Computed values

CaAsO2Cl [P2_1/m] by an independent-particle absorption spectrum (r²SCAN, shifted to HSE06's gap) -> birefringence at 589 nm 0.176, refractive index at 589 nm 1.91, calculated height of the onset of absorption above the band gap 0.64 eV
BaPtGe3 [I4mm] by PBEsol -> resistivity at 300 K of a square wire 8 nm wide 36.0 μΩ cm
La4Ge3S12 [R3c] by r²SCAN+rVV10 with independent particles and HSE06's gap, where absorption reaches 1 per μm (remark: by direct transitions alone, 0.13 eV above the indirect gap) -> photon energy at which absorption reaches 1 per μm 3.14 eV
disodium disilicate [Cc] by r²SCAN+rVV10 -> net moment 0.0 μB/atom
TlLa5Te8 [I-4], temperature: 300 by Boltzmann equation in PET-MAD, on a structure that the potential relaxed and DFT didn't -> share of the lattice thermal conductivity that is tunnelling between modes at 300 K by the Boltzmann equation in a learned potential 18 %, share of the heat-carrying phonons' scattering that is by four-phonon collisions at 300 K by the Boltzmann equation in a learned potential 10 %, free path beyond which half of the heat is carried at 300 K by the Boltzmann equation in a learned potential 12.4 nm
CsAlSbI7 [P3m1] by G0W0 with spin-orbit coupling -> calculated band gap 2.9 eV
Sm4O4Se3 [Amm2] by r2SCAN -> energy of formation -3.1 eV/atom
ScGa2 [Imma] by r2SCAN -> energy of formation -0.6 eV/atom
Pd3ZnIn2 [P-3m1] by r²SCAN, from the optical spectrum -> plasma energy of the free electrons 7.96 eV
ZrTiTc [I4mm] by r2SCAN -> energy of formation -0.3 eV/atom
Pt2Cd2In [P4/mbm] by r2SCAN -> volume 19 Å³/atom
Cu2HgIn3 [Pmma] by r2SCAN -> bulk modulus 70 GPa, shear modulus 28 GPa, Young's modulus 74 GPa